Σ3 [11̄0]((552)/(112)) asymmetric tilt GB of fcc Cu was studied in RPBE (remark: the same calculation in r2SCAN missed its lab check), where its grain boundary energy per unit area equals 0.257 J m⁻². the Σ11 (441)/(-2-25)[1-10] asymmetric tilt grain boundary in diamond-cubic Si was studied in DFT-PBEsol (remark: not checked against measurements), where its grain boundary energy per unit area equals 0.610 J m⁻². the Σ5 (310)[001] symmetric tilt grain boundary in fluorite CoSi2 was studied in DFT-r2SCAN (remark: not checked against measurements; a lower structure may exist), where its grain boundary energy per unit area equals 1.29 J m⁻² and its Vxs/A equals 0.22 angstrom. the Σ51 (117)[1-10] symmetric tilt grain boundary in CsCl-type IrAl was studied in RPBE (remark: not checked against measurements), where its grain boundary energy per unit area equals 1.105 J m⁻². Within DFT-PBEsol, the Σ15 (5-12)[11-2] symmetric tilt grain boundary in L12 Al3Sc (remark: not checked against measurements) is found to have a grain boundary energy per unit area of 1.020 J m⁻². the hcp Re (314̄1) twin boundary was studied in DFT-r2SCAN (remark: this method missed its lab check), where its grain boundary energy per unit area equals 1.55 J m⁻² and its Vxs/A equals 0.24 angstrom. the Σ59 (553)[1-10] symmetric tilt grain boundary in bcc W was studied in DFT-r2SCAN (remark: this method missed its lab check), where its grain boundary energy per unit area equals 2.872 J m⁻² and its Vxs/A equals 0.29 angstrom. Within RPBE, the asymmetric 43.1° grain boundary (3 -15 5)/(13 -9 3) (Σ37) in CsCl-type RuAl (remark: not checked against measurements) is found to have a grain boundary energy per unit area of 1.55 J m⁻². Within DFT-PBEsol, the (122) twin interface in NiSi (MnP type) (remark: not checked against measurements) is found to have a grain boundary energy per unit area of 0.986 J m⁻². an asymmetric Σ3 (221̄)/(001) [11̄0] tilt boundary in diamond-cubic carbon was studied in DFT-r2SCAN (remark: not checked against measurements; a lower structure may exist), where its grain boundary energy per unit area equals 3.608 J m⁻² and its boundary excess volume Vxs per unit area equals 0.16 angstrom. the Σ59 (553)[1-10] symmetric tilt grain boundary in rock-salt ZrN was studied in RPBE (remark: not checked against measurements), where its grain boundary energy per unit area equals 1.980 J m⁻². Within RPBE, the Σ3(778̄)/(1̄1̄4)[11̄0] asymmetric tilt boundary of body-centered cubic molybdenum (remark: the same calculation in r2SCAN missed its lab check) is found to have a grain boundary energy per unit area of 0.875 J m⁻². Within DFT-PBEsol, the Σ3 (441)/(225)[11̄0] asymmetric tilt grain boundary in CsCl-type RhAl (remark: not checked against measurements) is found to have a grain boundary energy per unit area of 1.545 J m⁻². the Σ7 (321)[-111] symmetric tilt grain boundary in bcc Fe was studied in RPBE (remark: the same calculation in r2SCAN missed its lab check), where its grain boundary energy per unit area equals 1.401 J m⁻². Within RPBE, the Σ37 (610)[001] symmetric tilt grain boundary in rock-salt TiN (remark: not checked against measurements) is found to have a grain boundary energy per unit area of 1.655 J m⁻². Within DFT-PBEsol, the (314̄3) twin boundary in hcp Ti (remark: the same calculation in r2SCAN missed its lab check; may depend on the cell's size; the boundary is a wide layer) is found to have a grain boundary energy per unit area of 0.671 J m⁻². Within RPBE, the Σ77 (8-23)[11-2] symmetric tilt grain boundary in fcc Al (remark: the same calculation in r2SCAN missed its lab check) is found to have a grain boundary energy per unit area of 0.431 J m⁻². Within DFT-r2SCAN, the Σ7 (312) twin boundary in B20 CoSi (remark: not checked against measurements) is found to have a grain boundary energy per unit area of 1.259 J m⁻² and a Vxs/A of 0.17 angstrom. the Σ5 (001) twist grain boundary in diamond-cubic Ge was studied in DFT-PBEsol (remark: not checked against measurements), where its grain boundary energy per unit area equals 0.603 J m⁻². the [12̄10]-tilt symmetric grain boundary on (101̄9) in hcp-Ru was studied in DFT-r2SCAN (remark: this method missed its lab check), where its grain boundary energy per unit area equals 1.806 J m⁻² and its Vxs/A equals 0.21 angstrom. Within DFT-r2SCAN, the asymmetric 48.2° grain boundary (5 -7 1)/(-1 -1 1) (Σ15) in fcc Ir (remark: not checked against measurements) is found to have a grain boundary energy per unit area of 1.7 J m⁻². Within DFT-r2SCAN, the Σ33 (714)[11-2] symmetric tilt grain boundary in bcc Nb (remark: this method missed its lab check) is found to have a grain boundary energy per unit area of 1.267 J m⁻² and a Vxs/A of 0.19 angstrom. the (22-45) twin boundary in WC-type TaN was studied in RPBE (remark: not checked against measurements; a lower structure may exist), where its grain boundary energy per unit area equals 2.731 J m⁻². the beta-Sn [010](103) STGB was studied in RPBE (remark: the same calculation in r2SCAN missed its lab check; may depend on the cell's size; sensitive to the k-points), where its grain boundary energy per unit area equals 0.156 J m⁻². Within DFT-PBEsol, the asymmetric 50.1° grain boundary (2 -3 0)/(-2 8 -7) (Σ39) in CsCl-type NiAl (remark: not checked against measurements) is found to have a grain boundary energy per unit area of 1.25 J m⁻². Within DFT-r2SCAN, the Σ11(113)[11̄0] symmetric tilt boundary of an fcc Au bicrystal (remark: this method missed its lab check) is found to have a grain boundary energy per unit area of 0.129 J m⁻² and a Vxs/A of 0.14 angstrom. Within RPBE, the (20-23)[1-210] symmetric tilt grain boundary in hcp Hf (remark: the same calculation in r2SCAN missed its lab check) is found to have a grain boundary energy per unit area of 0.727 J m⁻². the (101̄1) twin boundary of WC (WC structure) was studied in RPBE (remark: not checked against measurements), where its grain boundary energy per unit area equals 1.932 J m⁻². the Σ17 (410)[001] symmetric tilt grain boundary in rock-salt HfN was studied in DFT-r2SCAN (remark: not checked against measurements), where its grain boundary energy per unit area equals 2.002 J m⁻² and its Vxs/A equals 0.83 angstrom. the Σ5 (310)[001] symmetric tilt grain boundary in rock-salt MgO was studied in DFT-r2SCAN (remark: not checked against measurements), where its grain boundary energy per unit area equals 1.704 J m⁻² and its boundary excess volume Vxs per unit area equals 1.29 angstrom. the (110) twinning boundary in the β polymorph of Ga₂O₃ was studied in DFT-HSE06 (remark: not checked against measurements; a lower structure may exist), where its grain boundary energy per unit area equals 1.172 J m⁻². Within DFT-PBEsol, the Σ = 57 (871)/[1̄11] symmetrical tilt boundary in BCC tantalum (remark: the same calculation in r2SCAN missed its lab check; may depend on the cell's size) is found to have a grain boundary energy per unit area of 0.949 J m⁻².